DFT results

formula  symmetry  functional  weighted surface energy of the Wulff shape [J m⁻²]  area fraction of the dominant facet family in the Wulff shape [%]  flatness of the minimum-surface-energy crystal shape  equilibrium crystal shape (ECS) elongation  sphericity of the Wulff shape  formation energy E_f of 5 nm NPs [eV/atom]
Bi2Zr6O15  #2  PBEsol  0.46  69  4.24  1.12  0.62  -2.932